VMoF8 (vanadium molybdenum fluoride) [P2_1/c] by r2SCAN+U+rVV10 (remark: the magnetic order is undecided) → magnetic moment 0.0 μB/atom